[PBEsol ΔSCF on r²SCAN+rVV10 geometries] bare Cu(111) slab, surface Cu atom (bonded to 9 Cu, and to Ge of the adsorbate; 0.1 Å below the adsorbate-free surface's top heavy atom) beside intact adsorbed GeF4, coverage 1.14 per nm² (remark: its lab check passed, but had no case like this; at best metastable, as a reacted form is lower): Fermi-referenced Cu 2p3/2 XPS binding energy calibrated to a single measured peak = 932.98 eV, XPS chemical shift of Cu 2p3/2 from the substrate component = 0.17 eV